Computed values

| formula | space group | case | theory | remark | result |
|---|---|---|---|---|---|
| a single Cu adatom on Ta(110) under 3% of biaxial tension | - | - | transition-state theory on PBEsol with r²SCAN+rVV10's prefactor | not checked against measurements | site-to-site jump frequency per path along the easiest direction at 25 °C 910000 s⁻¹; site-to-site jump frequency per path along the easiest direction at 100 °C 1.5e+07 s⁻¹; site-to-site jump frequency per path along the easiest direction at 250 °C 3.6e+08 s⁻¹; site-to-site jump frequency per path along the easiest direction at 400 °C 2.1e+09 s⁻¹ |
| zinc-blende Si0.5Ge0.5 | - | B-vacancy pair (BGe–VSi), ordered alloy, ground-state structure in each charge state | hybrid DFT (HSE06) | the spin is unsure; not checked against measurements | minimum principal component of the elastic dipole tensor, charge state -1, Fermi level at the valence band maximum (positive for expansion) -15.0 eV; intermediate principal value of the elastic dipole tensor (positive = expansive) for charge state -1, Fermi level at the VBM -15.0 eV; maximum principal elastic dipole, charge -1, E_F − E_VBM = 0 (positive for expansion) -7.2 eV |
| calcium orthostannate | Pbca | - | DFT (LDA) | - | static ε_r (at 0 K) 12.6 |
| Al(C2H5)* → Al* + C2H5* on the Al/Ni-terminated NiAl(110) surface | - | - | harmonic transition-state theory on r²SCAN+rVV10//rev-vdW-DF2 | the same calculation in rev-vdW-DF2 missed its lab check on barriers | log10 of the forward rate constant in s⁻¹ at 200 °C -4.6; log10 of the forward rate constant in s⁻¹ at 300 °C -1.7; log10 of the forward rate constant in s⁻¹ at 400 °C 0.4; 300 °C reverse rate constant per site at unit coverages, log10(k/s⁻¹) 11.3 |
| LaF3(0001) surface | - | ligand transfer F* + Hacac → acac* + HF, which hands acac to a top La atom (originally bonded to 9 F), surface unit cell of 1.33 nm² | transition-state theory on r²SCAN+rVV10 | this method missed its lab check on barriers; a higher saddle may lie on the way; a lower path may exist; other bonds change too; the products lie above the transition state | log10 of the rate per empty site in s⁻¹ for gas-phase reactant at 1 Torr crossing the barrier at 250 °C 2.2; log10 of the rate per empty site in s⁻¹ for gas-phase reactant at 1 Torr crossing the barrier at 350 °C 1.9; log10(k/s⁻¹) from the adsorbed state at 150 °C 1.6; log10(k/s⁻¹) from the adsorbed state at 250 °C 3.9; log10(k/s⁻¹) from the adsorbed state at 350 °C 5.5 |
| t-phase ZrO2 (space group P42/nmc) with 6.25 cation% Lu and 6.25 cation% Ta | - | fully relaxed, single Zr28Lu2Ta2O64 SQS | r²SCAN+rVV10 | - | effective coordination number around O 3.2; average bond length of O 2.145 Å |
| bare Ru(0001) surface | - | reaction HfCp2Cl2 → Hf(C5H5)2Cl* + Cl* (HfCp2Cl2 = dichlorobis(cyclopentadienyl)hafnium) at a full inhibitor layer of bis(dimethylamino)dimethylsilane (bound by SiMe2(NMe2)2 → SiC6H17N2* + ½ H2; 1.9 per nm²), less one molecule per cell,, 1.57 nm² surface unit cell | optB88-vdW//r²SCAN+rVV10 | not checked against measurements | reaction energy from the separated reactants to the adsorbed products -0.58 eV |
| fluorine-terminated m-ZrO2(-111) with a F surface density of 18.0 nm⁻² | - | etch step *ZrF5 + *O + HF(g) + H2O(g) → *ZrF5-F + *O-H + H2O(g) (HF splitting its H-F bond over ZrF5 and O, with H2O as the proton's relay), surface unit cell of 1.33 nm² | rev-vdW-DF2//r²SCAN+rVV10 | not checked against measurements; other bonds change too; the product isn't quite the equation's; the surface is metastable, as it has a lower form | ΔE_r from isolated reactants to desorbed products 0.22 eV |